Simulation summary

At the r2SCAN+rVV10 with HSE06 band edges level, CaF2(110) (Fm-3m)/Gd2O3(110) (Ia-3) (remark: 4f levels left out) shows a VBO (CaF2 relative to Gd2O3) of -3.03 eV and a CBO (CaF2 relative to Gd2O3) of 1.07 eV.

At the r2SCAN+rVV10 with HSE06 band edges level, InSe(0001) (P6_3/mmc)/HfO2(111) (Fm-3m) shows a VBO (InSe relative to HfO2) of 2.06 eV and a CBO (InSe relative to HfO2) of -2.25 eV.

At the HSE06 level, Ga2AsP(100) (P-4m2) [zincblende (110)]/ZnGeP2(110) (I-42d) (remark: not checked against measurements) shows a VBO (Ga2AsP relative to ZnGeP2) of 0.19 eV and a CBO (Ga2AsP relative to ZnGeP2) of 0.09 eV.

According to HSE06, I-42d CuInSe2(101) on I-42d AgInS2(101) (remark: not checked against measurements) has a VBO (CuInSe2 relative to AgInS2) of 0.72 eV and a CBO (CuInSe2 relative to AgInS2) of 0.00 eV.